Simulation summary

a-InGaZnO4 cooled at a rate of 270 × 10¹² K/s, O atom (bonded to 1 Ga and 2 Zn; 3.02 Å from the defect) at interstitial H (charge +1; as a hydroxyl; nearest metals Zn at 2.4 Å, Zn at 2.5 Å, Ga at 2.6 Å, In at 2.8 Å and Zn at 2.8 Å)
functional: DFT-r2SCAN
remark: not checked against measurements; a learned potential made the glass; includes a lasting rearrangement of the glass; without the cell's charged background, about 0.2 eV higher per unit of positive charge; with the core hole its sign may differ
initial-state O 1s core-level shift (CLS) from the mean O binding energy in the defect-free film: -0.45 eV
initial-state ΔBE(O 1s) vs. the same atom without the defect: 0.05 eV